Calculated properties

a (001) superlattice of rock-salt SrO and BaO, 1 and 1 cation planes in turn, stress-free, space group P4mm, pseudocubic axes a ≤ b; DFT (PBEsol) (remark: not checked against measurements; functionals disagree on whether it's polar); average Sr polar off-centering along a 0.000 Å; average polar displacement of Sr along b 0.000 Å; mean polar displacement Δ_Sr along c 0.146 Å